| Formula | Case | Theory | Remark | Molecular adsorption energy, E(surface + molecule) − E(surface) − E(molecule) [eV] |
|---|---|---|---|---|
| amorphous SiO2 with 4.1 OH per nm² | tetrakis(ethylmethylamido)hafnium adsorbed on a full inhibitor layer of butylphosphonic acid (bound by BuPO3H2 + OH* → PC4H10O3* + H2O; 3.4 per nm²), less one molecule per cell,, 1.45 nm² cell | ωB97M-V//r2SCAN+rVV10 | not checked against measurements; one patch of a glass that a learned potential made; the slab has a lower form | -1.87 |
| bare Ru(0001) surface | (cyclopentadienyl)tris(dimethylamido)hafnium adsorbed on a full inhibitor layer of bis(dimethylamino)dimethylsilane (bound by SiMe2(NMe2)2 → SiC6H17N2* + ½ H2; 1.9 per nm²), 1.57 nm² cell | optB88-vdW//r2SCAN+rVV10 | not checked against measurements | -0.96 |
| bare W(110) surface | ZrCl4 adsorbed, 1.13 nm² cell | r2SCAN+rVV10 | the adsorbed molecule has a nearly broken bond | -3.44 |
| amorphous Si3N4 with 4.3 NH2 and 4.3 NH per nm², carrying the product of Ru(dmbd)(CO)3 → Ru(dmbd)(CO)2* + CO | H2 adsorbed, 1.16 nm² cell | HSE06-D3(BJ)//r2SCAN+rVV10 | not checked against measurements; one patch of a glass that a learned potential made; the slab has a lower form | -0.09 |